{"compound": "Co2O3", "space_group": "Pbcn", "method": "DFT-r2SCAN", "ΔEf [eV per atom]": -1.28}
{"compound": "Cl4 Mg1 Na2", "space_group": "Pbam", "method": "r2SCAN+rVV10", "ΔEf [eV per atom]": -2.18}
{"compound": "Ca4 N1 Tl1", "space_group": "Cmcm", "method": "r2SCAN+rVV10", "ΔEf [eV per atom]": -0.70}
{"compound": "Bi3 K1 La1 Sb2 Ti3", "space_group": "C2/m", "method": "r2SCAN+rVV10", "ΔEf [eV per atom]": -0.66}
{"compound": "O6 Pa2 Zn1", "space_group": "P-31m", "method": "r2SCANh", "ΔEf [eV per atom]": -3.11}
{"compound": "Li1 Ni1 O4 V1", "space_group": "P2/c", "method": "r2SCAN+U", "ΔEf [eV per atom]": -2.13}
{"compound": "Li2 N9 Sc3 Zr5", "space_group": "P2/m", "method": "DFT-r2SCAN", "ΔEf [eV per atom]": -1.87}
{"compound": "Al3 Ba1 Li1 N4", "space_group": "I41/a", "method": "DFT-r2SCAN", "ΔEf [eV per atom]": -1.29}
{"compound": "Ge1 Si1 Sm2", "space_group": "Amm2", "method": "DFT-r2SCAN", "ΔEf [eV per atom]": -0.91}
{"compound": "Ba1 O3 Th1", "space_group": "Pnma", "method": "r2SCAN+rVV10", "ΔEf [eV per atom]": -3.68}
{"compound": "Zr3Al", "space_group": "Pm-3m", "method": "DFT-r2SCAN", "ΔEf [eV per atom]": -0.31}
{"compound": "Si1 Tb1 Ti1", "space_group": "P4/nmm", "method": "DFT-r2SCAN", "ΔEf [eV per atom]": -0.73}